{"formula": "MoTl₂Cl₂F₄", "sg": "C2/m", "xc": "r2SCAN+U", "electric field gradient Vzz at Tl [×10²¹ V/m²]": 6.35, "Tl-site field-gradient asymmetry parameter": 0.81, "electric field gradient Vzz at Mo [×10²¹ V/m²]": -5.05, "Mo-site field-gradient asymmetry parameter": 0.75, "magnitude of CQ(Mo) [MHz]": 2.68, "highest nuclear quadrupole resonance frequency of molybdenum [MHz]": 0.740}
{"formula": "Fe₂CaGe₂", "sg": "C2/m", "xc": "r2SCAN", "relative change in magnetic moment per unit volumetric strain, (dM/M)/(dV/V)": 0.83, "hydrostatic bulk modulus [GPa]": 81.4}
{"formula": "AlZn₆Ca₂", "sg": "P-3m1", "xc": "r2SCAN", "calculated E_gap [eV]": 0.00}
{"formula": "C19H14Cl2O2", "sg": "P-1", "xc": "r2SCAN+rVV10", "3p-projected electron count per Cl site in the occupied bands": 5.1, "normalized first moment of the occupied Cl 3p projected density of states about the VBM [eV]": -3.38}
{"formula": "CoHfF6", "sg": "R-3m", "xc": "r2SCAN+U", "ΔEf [eV/atom]": -3.42}
{"formula": "Ni₃Ca₂Si₅", "sg": "Ibam", "xc": "r2SCAN", "volume per atom [Å³/atom]": 15.1}
{"formula": "PtWZr₂", "sg": "P4/mmm", "xc": "r2SCAN", "4d-projected electron count per Zr site in the occupied bands": 3.0, "zirconium 4d band centre (filled states only, Fermi level at zero) [eV]": -2.36, "5d-projected electron count per W site in the occupied bands": 5.1, "tungsten 5d band centre (filled states only, Fermi level at zero) [eV]": -1.62, "5d-projected electron count per Pt site in the occupied bands": 8.9, "platinum 5d band centre (filled states only, Fermi level at zero) [eV]": -3.97}
{"formula": "Mg₆ScY", "sg": "P4/mmm", "xc": "r2SCAN", "electric field gradient Vzz at Y [×10²¹ V/m²]": -0.14, "Y-site field-gradient asymmetry parameter": 0.00, "electric field gradient Vzz at Sc [×10²¹ V/m²]": 0.37, "Sc-site field-gradient asymmetry parameter": 0.00, "magnitude of CQ(Sc) [MHz]": 1.94, "highest nuclear quadrupole resonance frequency of scandium [MHz]": 0.416}
{"formula": "GaIrFeMn", "sg": "F-43m", "xc": "r2SCAN", "nearest-neighbour Fe–Ir distance [Å]": 2.60, "nearest-neighbour Mn–Ga distance [Å]": 2.60}
{"formula": "Mg₂Ca₂As₃", "sg": "C2/m", "xc": "r2SCAN", "energy above the convex hull [meV per atom]": 45, "cohesive energy [eV/atom]": 3.45, "ρ_calc [g/cc]": 3.54}
{"formula": "RhMnCa₂O₆", "sg": "P2₁/m", "xc": "r2SCAN+U", "ρ_calc [g/cc]": 5.11}
{"formula": "VSn₂F₆", "sg": "C2/c", "xc": "r2SCAN+U", "effective mass of holes at 5° to the ab-plane normal [m_0]": 41}
{"formula": "ULiI₄Cl₂", "sg": "C2", "xc": "r2SCAN+rVV10", "average net Bader charge per Li atom [e]": 0.90, "average net Bader charge per U atom [e]": 2.14, "average net Bader charge per I atom [e]": -0.44, "average net Bader charge per Cl atom [e]": -0.64}
{"formula": "C₇H₉AuCl₂N", "sg": "C2/m", "xc": "r2SCAN+rVV10", "2p-projected electron count per N site in the occupied bands": 3.6, "normalized first moment of the occupied N 2p projected density of states about the VBM [eV]": -5.21, "1s-projected electron count per H site in the occupied bands": 0.7, "normalized first moment of the occupied H 1s projected density of states about the VBM [eV]": -4.94, "5d-projected electron count per Au site in the occupied bands": 9.3, "normalized first moment of the occupied Au 5d projected density of states about the VBM [eV]": -2.93}
{"formula": "WErC₂", "sg": "Pnma", "xc": "r2SCAN", "PDOS(EF) of erbium 5d orbitals per eV per atom of Er": 0.27, "PDOS(EF) of tungsten 5d orbitals per eV per atom of W": 0.48, "PDOS(EF) of carbon 2p orbitals per eV per atom of C": 0.16}
{"formula": "ZnCs₂Br₄", "sg": "Pnma", "xc": "r2SCAN+rVV10", "bandgap pressure coefficient αP [meV/GPa]": 44.9, "calculated V(dE_g/dV) [eV]": -0.65, "calculated slope of the minimum direct gap vs. ln(V/V0) [eV]": -0.65, "hydrostatic bulk modulus [GPa]": 14.6}
{"formula": "InCdCsF₆", "sg": "Imma", "xc": "r2SCAN with spin–orbit coupling", "r2SCAN+SOC band gap [eV]": 4.11}
{"formula": "Ga₂Se₂S", "sg": "Imm2", "xc": "r2SCAN+rVV10", "n-type DOS effective mass [m_0]": 0.20, "effective density of states in the conduction band at 300 K [cm^-3]": 2.2e+18, "energy offset of the second conduction band from the first [eV]": 1.26, "hole effective mass [m_0]": 1.0, "hole density-of-states effective mass [m_0]": 2.0, "valence-band effective DOS at 300 K [cm^-3]": 6.9e+19}
{"formula": "PdRuLa₃", "sg": "P-1", "case": "99Ru Mössbauer spectroscopy", "xc": "r2SCAN", "Ru IS vs. Ru metal [mm/s]": 0.18, "quadrupole coupling eQV_zz at the Ru site [mm/s]": -1.46, "electric field gradient Vzz at Ru [×10²¹ V/m²]": -18.9, "Ru-site field-gradient asymmetry parameter": 0.25}
{"formula": "Al₃Cu₇", "sg": "C2/m", "xc": "r2SCAN", "modulus of rigidity [GPa]": 47.3, "Young's modulus E [GPa]": 128, "Poisson ratio": 0.36, "ρ_calc [g/cc]": 7.13, "hydrostatic bulk modulus [GPa]": 148, "universal anisotropic index": 9.3}
{"formula": "Ga₄Pd₂RuY", "sg": "R-3m", "xc": "r2SCAN", "interband ε2 at 0.5 eV": 25, "interband ε2 at 0.75 eV": 28, "interband ε2 at 1 eV": 30, "interband ε2 at 1.25 eV": 20, "interband ε2 at 1.5 eV": 21, "interband ε2 at 2 eV": 18}
{"formula": "Al₂AgMg", "sg": "Cmcm", "xc": "r2SCAN", "average QTAIM atomic volume of Mg [Å3]": 6.9, "average QTAIM atomic volume of Ag [Å3]": 33.1, "average QTAIM atomic volume of Al [Å3]": 16.5}
{"formula": "Rb₇O₂BrCl₂", "sg": "Imm2", "xc": "r2SCAN+rVV10", "effective mass of electrons along the crystallographic a axis [m_0]": 0.41, "electron m* (∥ c) [m_0]": 0.48, "effective mass of electrons along the crystallographic b axis [m_0]": 0.48}
{"formula": "Ni₁₂Zr", "sg": "I4/mmm", "xc": "r2SCAN", "calculated E_gap [eV]": 0.00}
{"formula": "MoWNa₂O₆", "sg": "P2₁/c", "xc": "r2SCAN+U", "volume per atom [Å³/atom]": 11.5}
{"formula": "C₈H₆FNO", "sg": "P2₁", "xc": "r2SCAN+rVV10", "stiffness coefficient c11 [GPa]": 16.4, "stiffness coefficient c12 [GPa]": 10.1, "stiffness coefficient c13 [GPa]": 13.1, "stiffness coefficient c22 [GPa]": 19.8, "stiffness coefficient c23 [GPa]": 13.2, "stiffness coefficient c33 [GPa]": 26.3}
{"formula": "Sr3Ag2O5", "sg": "Immm", "xc": "r2SCAN", "stiffness coefficient c44 [GPa]": 76.7, "stiffness coefficient c55 [GPa]": 29.8, "stiffness coefficient c66 [GPa]": 27.6}
{"formula": "V₃La₂Si₄", "sg": "P2₁/c", "xc": "r2SCAN", "average QTAIM atomic volume of La [Å3]": 20.5, "average QTAIM atomic volume of V [Å3]": 12.8, "average QTAIM atomic volume of Si [Å3]": 21.6}
{"formula": "CrSbO5", "sg": "C2/c", "xc": "r2SCAN+U", "hole effective mass at 3° from the a axis [m_0]": 2.3, "b-axis hole effective mass [m_0]": 7.7, "effective mass of holes at 3° to the ab-plane normal [m_0]": 11}
{"formula": "MoTiP", "sg": "P-62m", "xc": "r2SCAN", "N(EF) [per eV per atom]": 0.34}
{"formula": "Sc2SiSb", "sg": "Cmcm", "xc": "r2SCAN", "calculated E_gap [eV]": 0.00}
{"formula": "ZnNi₇As₂", "sg": "I4/mmm", "xc": "r2SCAN", "volume per atom [Å³/atom]": 12.3}